DFT results

Within r2SCAN+rVV10, NaGaBr4 [Pnma] is found to have an elastic stiffness C44 of 3.7 GPa, an elastic stiffness C55 of 7.6 GPa and an elastic stiffness C66 of 2.9 GPa.